Computed values

DD-PBE0 on HSE06 geometries gives the N-N pair (NO–NO) in o-HfO<sub>2</sub> [Pca2<sub>1</sub>, No. 29] (charge +1, spin 1/2, on the O site with 3 Hf at a mean 2.10 Å and the O site with 3 Hf at a mean 2.10 Å, about C1 symmetry, nucleus: Hf with 5 O at 2.03 to 2.19 Å and 2 N at 2.05 to 2.19 Å, 2.05 Å from the atom with the most spin) (remark: the electron may be partly the host's own; the isotropic part lacks core polarization) a ¹⁷⁷Hf Fermi contact hyperfine interaction of -13.6 MHz and a ¹⁷⁷Hf anisotropic hyperfine parameter b (A∥ = a + 2b) of 1.45 MHz.